| compound | symmetry | system | functional | remark | total magnetic moment per atom [μ_B/atom] |
|---|---|---|---|---|---|
| WFeO4Cl | P4/nmm | 2D sheet, 1-layer slab | vdW-DF-cx | not the ground state | 0.71 |